DFT results

## (11-20) wurtzite aluminium phosphide surface, 9.7 Å film
LDA results
ionization potential: 5.96 eV

## AlIn3Ga2Se6, sheet
PBE+D3 results
remark: doubtful
ionization potential: 5.82 eV

## (010) Al3NPSb surface [Cm], 5.4 Å film
GGA-PBEsol results
ionization potential: 5.05 eV

## LiInSe2 [Pna21], (010) surface, 4.2 Å film
r²SCAN results
ionization potential: 6.42 eV

## (11-20) GeSi5 surface [P3m1], 7.8 Å film, hydrogen-capped
optB88-vdW results
ionization potential: 4.93 eV

## (001) Si3Sn surface [Cmcm], 4.0 Å film, hydrogen-capped
GGA-PBEsol results
ionization potential: 5.03 eV

## (010) InN3Sc2 surface [Immm], 6.8 Å film
GGA-PBE results
ionization potential: 3.82 eV

## MgV2O6 (magnesium metavanadate) [C2/m], (110)-oriented surface, 9.8 Å film
GGA-PBEsol results
ionization potential: 7.43 eV

## (100) As2In5P3 surface [I-4m2], 4.3 Å film
TPSS results
ionization potential: 5.18 eV

## clausthalite (lead(II) selenide), (001)-oriented surface, 6.2 Å film
HSE06@PBE results
ionization potential: 4.81 eV

## (010) Ge2N4Sn surface [P2_1/m], 6.4 Å film
HSE06@PBE results
ionization potential: 6.79 eV

## Ga8Se5Te3, sheet
PBEsol+D3(BJ) results
remark: doubtful
ionization potential: 5.47 eV

## InGa4As3Sb2 [Cm], (010) surface, 8.4 Å film
GGA-PBEsol results
ionization potential: 4.80 eV

## (100) BiKMg surface [P4/nmm], 12.2 Å film
r²SCAN results
ionization potential: 3.66 eV

## BiSbSeTe2 [R3m], two-dimensional crystal, 3 layers
RPBE+D3 results
remark: doubtful
ionization potential: 4.72 eV

## (010) AsIn5NP3 surface [Imm2], 8.2 Å film
r²SCAN results
ionization potential: 5.10 eV

## WS2 (tungsten disulphide), Te dopant on a S site in a sheet, 1 in 24
r²SCAN results
remark: doubtful
ionization potential: 5.89 eV

## (11-20) Al4AsP2Sb surface [R3m], 10.1 Å film
revTPSS results
ionization potential: 5.02 eV

## BiTeI (bismuth telluride iodide), Si dopant on a Bi site in a sheet, under +0.75% of biaxial strain in its plane, 14.3% Si
PBE+D3(BJ) results
remark: doubtful
ionization potential: 5.20 eV

## (100) monoclinic gallia surface, 12.1 Å film
HSE06@PBE results
ionization potential: 8.40 eV

## ScInS3 [Cm], (010) surface, 5.7 Å film
GGA-PBE results
ionization potential: 5.85 eV

## (11-20) BrKO3 surface [R3m], 14.8 Å film
PBE+D4 results
ionization potential: 6.40 eV

## (101) Na4SSe surface [P4/mmm], 7.7 Å film
PBE+D3(BJ) results
ionization potential: 3.99 eV

## (11-20) AlBiO3 surface [R-3], 10.1 Å film
HSE03 results
ionization potential: 6.58 eV

## (0001) beta-germanium(IV) nitride surface, 4.6 Å film
TPSS results
ionization potential: 6.10 eV

## (111) alpha-calcium difluoride surface, 6.2 Å film
HSE results
ionization potential: 9.62 eV
experiment: CaF2 (Fm-3m): ionisation energy 11.96 eV (printed as work function, counted from valence band top)

## Al2NP [R3m], (11-20) surface, 6.9 Å film
PBE+D3(BJ) results
ionization potential: 5.38 eV

## quartz (silicon dioxide) [P3_121], (0001)-oriented surface, 5.5 Å film
HSE06@PBE results
ionization potential: 9.61 eV
experiment: SiO2 (amorphous): ionisation energy 9.4 eV

## Bi2S3Sb2Te3 [Cm], two-dimensional crystal, 1 layer
HSE results
remark: doubtful
ionization potential: 5.80 eV

## GeSe2Sn [Pmc2_1], two-dimensional crystal, 3 layers
LDA results
remark: doubtful
ionization potential: 5.17 eV

## Al3AsSb2 [Imm2], (010) surface, 6.4 Å film
GGA-PBEsol results
ionization potential: 5.14 eV

## (110) B1 magnesia surface, 8.9 Å film
GGA-PBEsol results
ionization potential: 4.69 eV
experiment: MgO (Fm-3m): ionisation energy 9.1 eV (UPS)